CdI2-type MgBr2 [P-3m1]
functional: HSE06@PBE
computed bandgap: 5.55 eV
experiment: band gap 8.2 eV